Crystal, System, Functional, Remark, Result
P atom adsorbed on the Al-terminated RuAl(100) surface, -, optB88-vdW//rev-vdW-DF2, the same calculation in rev-vdW-DF2 missed its lab check, formation energy (against PH3(g) and H2(g)) -1.29 eV
free-standing wurtzite (P6_3mc) ZnO(0001) slab with 4 cation layers, "2×2 cell, with 2 × (OH⁻ added on the positive face and H⁺ added on the negative face) per 36 Å² cell", one-shot HSE06 on r2SCAN+rVV10 orbitals and geometries, not checked against measurements, "surface energy (mean of both faces, relative to the crystal and free H2O at 0 K) 0.4 J/m2; energy relative to the bulk wurtzite (P63mc) phase and free H2O at 0 K 125.8 meV per cation"
isolated neutral K–V atom pair, lowest electronic state found, scalar-relativistic r2SCAN, -, highest occupied orbital energy (1.8 Å apart) -2.96 eV; highest occupied orbital energy (2 Å apart) -2.27 eV; highest occupied orbital energy (2.2 Å apart) -2.08 eV; highest occupied orbital energy (2.4 Å apart) -3.03 eV; highest occupied orbital energy (2.6 Å apart) -2.93 eV
aqueous cleavage of the Sb-O bond of Sb(OH)2-OSb(OH)2 (a cluster model of the native oxide of a III-V compound of Sb) by HF, "3 further explicit waters, etchant at 1 mol/L, associative path", B3LYP-D4/C-PCM, this method missed its lab check, Gibbs energy rise at 25 °C (between the two points that set ωB97M-V's barrier) 41.8 kJ/mol
hydrolytic cleavage in water of the germanium–hydrogen bond of germanium modeled as a GeH(GeH3)2–H cluster, "6 further explicit waters, in pure water, direct path with no adduct", r2SCAN-D4/SMD//B3LYP-D4, this method missed its lab check; the change with temperature is unreliable; ωB97M-V's barriers for Ge and SiGe are far above those from measured etch rates, "log10 of the Eyring rate per bond in s⁻¹ (80 °C, in pure water) -14.6; log10 of the Eyring rate per bond in s⁻¹ (160 °C, in pure water) -11.1"
3-layer stack of MoSi2N4 in AbBcBbA BcCaCcB CaAbAaC stacking, "sites lettered from the bottom, anions in capitals", r2SCAN+rVV10, not checked against measurements, valence band maximum relative to the vacuum above (at Γ) -5.195 eV; share of the valence band maximum on layer 1 from the bottom 89 %; share of the valence band maximum on layer 2 from the bottom 11 %; share of the valence band maximum on layer 3 from the bottom 0.00 %; conduction band minimum relative to the vacuum above (at K) -3.560 eV; share of the conduction band minimum on layer 1 from the bottom 0.00 %
the reaction HN(CH3)2* → N(CH3)2* + H* on Si-terminated C49-TiSi2(021) (axes a < c < b), -, harmonic transition-state theory on r2SCAN+rVV10//rev-vdW-DF2, the same calculation in rev-vdW-DF2 missed its lab check on barriers, "log10 of the forward rate constant in s⁻¹ (200 °C) 4.6; log10 of the forward rate constant in s⁻¹ (300 °C) 6.0; log10 of the forward rate constant in s⁻¹ (400 °C) 7.0; log10 of the backward rate constant in s⁻¹ (300 °C, per site at unit coverages) 0.7; log10 of the reaction probability per collision from the gas (300 °C) -0.9"
gaseous Nb(OMe)2⁻, "triplet, anion of: dimethoxoniobium", B2GP-PLYP-D3(BJ)//ωB97X-D3(BJ), "the singlet is spin-contaminated, so the true gap is probably about twice this; spin-contaminated", electronic energy of the singlet relative to the triplet 0.20 eV
gas-phase reaction Pt(MeCp)Me3 + SiH4 → Pt(MeCp)HMe2 + SiH3Me, -, r2SCAN-D4//PBE0-D3(BJ), not checked against measurements, reaction enthalpy at 298 K -54.8 kJ/mol
a free-standing (100) film of 6 cation layers cut from polar orthorhombic (Pca21) ZrO2, "polar axis c, 1×2 cell, bare, doped with 1 La for Zr and 1 interstitial H per 51 Å² cell, dopants in the middle layers", r2SCAN on r2SCAN+rVV10 geometries, not checked against measurements, solution energy (taking up hexagonal La2O3 and H2O and giving off monoclinic ZrO2) 0.580 eV per La; magnitude of the change on doping in the vacuum-level step 0.15 eV
gaseous HfEt(NMe2)3⁻, "doublet, anion of: tris(dimethylamido)(ethyl)hafnium", ωB97X-D3(BJ), the ion is at best metastable, Hf-C distance (center to ligand) 2.287 Å; shortest Hf-N distance (center to ligand) 2.088 Å; longest Hf-N distance (center to ligand) 2.120 Å; smallest C-Hf-N angle 94 degrees; largest C-Hf-N angle 116 degrees; smallest N-Hf-N angle 96 degrees
perovskite cell of 8 SrTiO3 units with co-substitution of 1 Sr by Y and 1 Ti by Al, "one quasi-random cell, stress-free, space group P1", r2SCAN+rVV10, not checked against measurements, share of O in the valence band edge 0.97; share of Ti in the conduction band edge 0.93; share of O in the conduction band edge 0.05